First-principles data

formula, symmetry, functional, remark, result
Mn2(TeO3)Br2, "P2_1/m, No. 11", HSE06, -, calculated minimum direct energy gap 3.87 eV; calculated band gap in the presence of spin-orbit coupling 3.77 eV
PdSbS, "Pca2_1, No. 29", r2SCAN, -, 4d orbital population per Pd atom (occupied states) 9.1; EF-referenced center of mass of the occupied Pd 4d partial DOS -3.69 eV; 5s orbital population per Sb atom (occupied states) 1.7; EF-referenced center of mass of the occupied Sb 5s partial DOS -9.48 eV; 5p orbital population per Sb atom (occupied states) 2.9; EF-referenced center of mass of the occupied Sb 5p partial DOS -4.05 eV
MgIn2, "Immm, No. 71", r2SCAN, -, average Bader volume per Mg atom 8.8 Å^3; average Bader volume per In atom 31.5 Å^3
Ca2Ni4GeSb3, "P-4m2, No. 115", r2SCAN, -, dip position in the reflection spectrum 460 nm; reflectance at the dip 31 %
Y3Pt4Zn2, "C2/m, No. 12", r2SCAN, -, bare conduction-electron plasma energy Ep 3.95 eV; minimum Drude plasma frequency over polarization directions 3.39 eV; energy of the lowest plasmon mode 13.13 eV; LSPR quality factor −ε′/ε″ (λ = 633 nm) 0.16; opaque-surface solar absorptance α_sol 42 %; daylight transmittance of a 10 nm film 31 %
Sr5ZrTi4O15, "Cmmm, No. 65", r2SCAN, -, average Bader volume per Sr atom 15.9 Å^3; average Bader volume per Zr atom 9.3 Å^3; average Bader volume per Ti atom 6.7 Å^3; average Bader volume per O atom 12.9 Å^3
Ru2MnSn, Fm-3m, r2SCAN, -, modulus of the Mn atomic spin moment with SO coupling 3.63 Bohr magnetons
caoxite (CaC2O4·3H2O), -, r²SCAN+rVV10, -, electron band mass 8.00 m_e
Ag2PdF4, "P2_1/c, No. 14", r2SCAN, -, first-order pressure coefficient of the electronic gap -63.5 meV/GPa; calculated hydrostatic deformation potential of the gap (dE_g/dlnV) 3.45 eV; calculated hydrostatic deformation potential of the lowest direct gap (dE/d ln V) 2.56 eV; K 54.3 GPa
Ti5CN4, "Immm, No. 71", r2SCAN, -, perceptual lightness L* 63; redness (a*) 29; CIELAB b* 11; C* (CIELAB color) 31
K2PbHgF8, "P2/m, No. 10", r2SCAN, -, volume 17 A^3/atom
Y3Mg3CuGa2, "P-62m, No. 189", r2SCAN, -, Re(ε) at 633 nm -4.3; imaginary part of the dielectric function at 633 nm 22
Zr2RuPd, "P4/mmm, No. 123", r2SCAN, -, Re(ε) at 633 nm -1.3; imaginary part of the dielectric function at 633 nm 18
Pd5IrTe12, "C2/m, No. 12", r²SCAN+rVV10, -, average Bader charge of Pd -0.16 e; average Bader charge of Ir -0.39 e; average Bader charge of Te 0.10 e
Mg5Rh6Sb, "Immm, No. 71", r2SCAN, "metallic, and in good metals electrons carry most of the heat", "B/G ratio 1.73; longitudinal speed of sound 5.58 km/s; shear sound velocity 3.19 km/s; average sound velocity 3.54 km/s; TD 428 K; κph,min 1.1 W m⁻¹ K⁻¹"
Ta3W4Mo2, "P-3m1, No. 164", r2SCAN, -, shear modulus G 106 GPa; Young modulus 282 GPa; Poisson ratio (ν) 0.33; ρ_calc 16.5 g/cm³; K 270 GPa; elastic anisotropy index Aᵁ 0.19
La6AuIn3, Pnnm, r2SCAN, -, Fermi-level density of states g(EF) in the presence of SOC 0.63 per eV per atom
Cs2SnI5Cl, "I4mm, No. 107", r²SCAN+rVV10, -, average Bader charge of Cs 0.85 e; average Bader charge of Sn 1.47 e; average Bader charge of I -0.50 e; average Bader charge of Cl -0.66 e
Mg13Mn, "C2/m, No. 12", r2SCAN, -, K0 40 GPa
AgTeBr4, "Cccm, No. 66", r²SCAN+rVV10, -, nearest-neighbour bond length d(Te–Br) 2.71 Å; nearest-neighbour bond length d(Ag–Br) 2.85 Å
Na2Li2PtO4, C2/m, r2SCAN, -, convex hull distance ΔE_hull 64 meV/atom; atomisation energy per atom 3.97 eV/atom; ρ_calc 5.52 g/cm³; E_form (SOC) -1.497 eV/atom
K2La2PaSe6, C2/m, r²SCAN+rVV10, -, modulus of the Pa atomic spin moment with SO coupling 0.87 Bohr magnetons; net spin moment with SOC 0.93 μB per formula unit
V2S3, P21/m, r²SCAN shifted to the HSE06 gap, -, long-wavelength refractive index 3.44; clamped-ion dielectric permittivity ε(∞) 11.8; refractive index at a wavelength of 589 nm 3.92; static electronic birefringence 0.219; birefringence at 589 nm 1.394; photon energy at which the direct absorption coefficient reaches 1 μm⁻¹ 1.29 eV
MnRh4Ge2, "R-3m, No. 166", r2SCAN, -, average Bader charge of Mn 0.90 e; average Bader charge of Rh -0.44 e; average Bader charge of Ge 0.42 e
BaMg6In4, "P-6m2, No. 187", r2SCAN, -, ħω_p 3.72 eV; rms band velocity at the Fermi level 6.91 ×10⁵ m/s; λ × ρ0 25.5 ×10⁻¹⁶ Ω m²; minimum plasma energy ħω_p 3.52 eV; Drude plasma energy (maximum over directions) 4.10 eV; electrical resistivity times electron mean free path (ρ·λ) for transport along the best axis 20.9 ×10⁻¹⁶ Ω m²
C14H11N3O2, P-1, r²SCAN+rVV10, -, average Bader charge of C 0.17 e; average Bader charge of H 0.08 e; average Bader charge of O -0.48 e; average Bader charge of N -0.75 e
KMnGa2(PO4)3·2H2O, C2/c, HSE06, -, magnitude of the largest Mn magnetic moment within atomic spheres 4.19 Bohr magnetons
Fe7PtN2, Fm-3m, r²SCAN with spin–orbit coupling, -, spin magnetization μ₀M 2.04 T
Y5GaS4, I4/m, r2SCAN, -, ħω_p 3.87 eV; rms band velocity at the Fermi level 6.66 ×10⁵ m/s; λ × ρ0 22.3 ×10⁻¹⁶ Ω m²; minimum plasma energy ħω_p 3.61 eV; Drude plasma energy (maximum over directions) 4.33 eV; electrical resistivity times electron mean free path (ρ·λ) for transport along the best axis 18.1 ×10⁻¹⁶ Ω m²
MgHg2Cl6, "P-1, No. 2", HSE06, -, calculated band-gap energy 3.8 eV
SrIrAgGe, "P4/nmm, No. 129", r2SCAN, -, hyperbolic bandwidth 0.00 eV; mean interband ε″ (800–2500 nm) 16
Ru5Ir, "P-62m, No. 189", r2SCAN, -, interband imaginary permittivity ε″ at 0.5 eV 51; interband imaginary permittivity ε″ at 0.75 eV 43; interband imaginary permittivity ε″ at 1 eV 41; interband imaginary permittivity ε″ at 1.25 eV 33; interband imaginary permittivity ε″ at 1.5 eV 38; interband imaginary permittivity ε″ at 2 eV 56